We ran RPBE//rev-vdW-DF2 on the bond-breaking step that turns adsorbed CH₃C(CH)NH₂ into adsorbed CH₃C(C)NH₂ plus hydrogen adatom on Co/Si-terminated CoSi₂(110) (remark: not checked against measurements) and found that its ΔE_rxn (species adsorbed separately) is 0.34 eV.
When an O atom (bonded to 2 In and 2 Zn; 3.31 Å from the defect) at an O vacancy (charge +2; the missing O was bonded to 1 In and 3 Zn; nearest metals Zn at 1.6 Å, Zn at 2.2 Å, Zn at 2.2 Å, In at 3.2 Å and In at 3.3 Å) in amorphous indium-zinc oxide (1:2 In:Zn) is calculated with LAK on r2SCAN geometries (remark: such values missed their lab check; a learned potential made the glass; includes a lasting rearrangement of the glass), the C_Q(¹⁷O) is 2.17 MHz.